DFT results

- 2H-MoS<sub>2</sub> (P6<sub>3</sub>/mmc, hexagonal), substitutional Ca impurity at the Mo site: DD-RSH-CAM (remark: the carriers may be the host's own) charge-state transition level (-/2-) referenced to the VBM 0.78 eV, charge-state transition level (-/2-) under the CBM 0.68 eV
- zinc blende SiC, substitutional Nb impurity at the C site: r2SCAN with HSE06 band edges (remark: less sure for a partly filled d or f shell; a charge may not be stable) charge-state transition level (2+/+) referenced to the VBM 0.86 eV, charge-state transition level (2+/+) under the CBM 1.37 eV
- interstitially incorporated Bi in amorphous Al<sub>2</sub>O<sub>3</sub>, mean over cells' lowest sites: HSE06 on r2SCAN geometries (remark: not checked against measurements; a learned potential made the glass) charge-state transition level (3+/+) referenced to the VBM 2.66 eV, charge-state transition level (+/0) referenced to the VBM 3.85 eV, acceptor ionization energy (0/-) 3.86 eV
- ordered Hf<sub>0.5</sub>Zr<sub>0.5</sub>O<sub>2</sub> (P-1, triclinic), substitutional Si impurity at the Zr site, an ordered alloy: r2SCAN with HSE06 band edges (remark: the host's gap may be too narrow) charge-state transition level (-/2-) referenced to the VBM 4.93 eV, charge-state transition level (-/2-) under the CBM 0.45 eV
- an extra Ca atom in fluorosilicate glass (SiOF) with 7% F, mean over cells' lowest sites: PBEsol on r2SCAN geometries (remark: not checked against measurements; the glass is a bond-switching model) charge-state transition level (2+/0) referenced to the VBM 3.52 eV
- adsorbed O atom (O_ad) on free-standing monolayer 1T-SnS<sub>2</sub>: dielectric-dependent range-separated hybrid r2SCAN (remark: the defect holds the carrier little better than the perfect sheet does; the same atoms are lower as another defect; one charge is never the lowest in HSE06 (negative U); such values missed their lab check) charge-state transition level (+/0) referenced to the VBM 0.08 eV, donor ionization energy (+/0) 3.50 eV, absolute (+1/0) transition level (vacuum level = 0) -7.94 eV
- V_S–V_S (adjacent, opposite faces) in free-standing 1T-HfS<sub>2</sub> monolayer: hybrid DFT (HSE06) (remark: a shallow level, mostly set by the cell's size; depends on the cell's size; such values missed their lab check) charge-state transition level (2+/+) referenced to the VBM 1.57 eV, charge-state transition level (2+/+) under the CBM 0.61 eV, absolute (+2/+1) transition level (vacuum level = 0) -5.49 eV, charge-state transition level (+/0) referenced to the VBM 1.91 eV, donor ionization energy (+/0) 0.27 eV, absolute (+1/0) transition level (vacuum level = 0) -5.14 eV
- substitutional C on the S site in a freestanding puckered SnS monolayer: dielectric-dependent range-separated hybrid r2SCAN (remark: such values missed their lab check) charge-state transition level (+/0) referenced to the VBM 0.82 eV, donor ionization energy (+/0) 2.26 eV, absolute (+1/0) transition level (vacuum level = 0) -4.85 eV, acceptor ionization energy (0/-) 1.76 eV, charge-state transition level (0/-) under the CBM 1.33 eV, absolute (0/-1) transition level (vacuum level = 0) -3.92 eV
- zinc blende GaP (F-43m, cubic), P vacancy, in its lowest form at each charge: hybrid DFT (HSE06) (remark: not checked against measurements) charge-state transition level (3+/+) referenced to the VBM 0.22 eV, pressure coefficient of ε(+3/+1) − E<sub>V</sub> -88 meV/GPa, ∂(E<sub>CBM</sub> − ε(+3/+1))/∂P 68 meV/GPa
- beta-Ga<sub>2</sub>O<sub>3</sub>, substitutional Na impurity at the Ga site, in its lowest form at each charge: HSEsol (remark: not checked against measurements) acceptor ionization energy (0/-) 1.46 eV, pressure coefficient of ε(0/-1) − E<sub>V</sub> 3 meV/GPa, ∂(E<sub>CBM</sub> − ε(0/-1))/∂P 41 meV/GPa
- HfSiO<sub>4</sub> (I4<sub>1</sub>/amd, tetragonal), substitutional Zr impurity at the Hf site: r2SCAN with HSE06 band edges (remark: less sure for a partly filled d or f shell; may be too deep; the host's gap may be too narrow) acceptor ionization energy (0/-) 6.50 eV, charge-state transition level (0/-) under the CBM 0.74 eV
- InGaZnO<sub>4</sub> (P2/m, monoclinic), W–vacancy complex (W<sub>In</sub>–V<sub>Ga</sub>), with its cations ordered, in its lowest form at each charge: DD-r2SCAN (remark: not checked against measurements) charge-state transition level (2+/+) referenced to the VBM 1.31 eV, pressure coefficient of ε(+2/+1) − E<sub>V</sub> -17 meV/GPa, ∂(E<sub>CBM</sub> − ε(+2/+1))/∂P 40 meV/GPa
- alpha-quartz SiO<sub>2</sub>, substitutional Fe impurity at the Si site, in its lowest form at each charge: hybrid DFT (HSE06) (remark: not checked against measurements) acceptor ionization energy (0/-) 2.26 eV, pressure coefficient of ε(0/-1) − E<sub>V</sub> 49 meV/GPa, ∂(E<sub>CBM</sub> − ε(0/-1))/∂P 56 meV/GPa
- ceria (CeO<sub>2</sub>), substitutional P impurity at the O site: r2SCAN with HSE06 band edges (remark: a charge may not be stable; r2SCAN misplaces the host's 4f levels; an unsure finite-size correction; the host's gap may be too narrow; this method missed its lab check) charge-state transition level (7+/5+) referenced to the VBM 2.51 eV, charge-state transition level (7+/5+) under the CBM 1.12 eV, charge-state transition level (5+/3+) referenced to the VBM 2.81 eV, charge-state transition level (5+/3+) under the CBM 0.81 eV
- cubic Sc<sub>2</sub>O<sub>3</sub>, vacancy–vacancy complex (V<sub>O</sub>–V<sub>O</sub>), in its lowest form at each charge: DFT (r2SCAN) (remark: not checked against measurements) charge-state transition level (+/0) referenced to the VBM 3.65 eV, pressure coefficient of ε(+1/0) − E<sub>V</sub> -4 meV/GPa, ∂(E<sub>CBM</sub> − ε(+1/0))/∂P 12 meV/GPa
- interstitially incorporated Ru in amorphous Y<sub>2</sub>Si<sub>2</sub>O<sub>7</sub>, mean over cells' lowest sites: PBEsol on r2SCAN geometries (remark: not checked against measurements; a learned potential made the glass) charge-state transition level (4+/3+) referenced to the VBM 0.78 eV, charge-state transition level (3+/2+) referenced to the VBM 1.25 eV, charge-state transition level (2+/+) referenced to the VBM 2.05 eV, charge-state transition level (+/0) referenced to the VBM 2.23 eV, acceptor ionization energy (0/-) 3.15 eV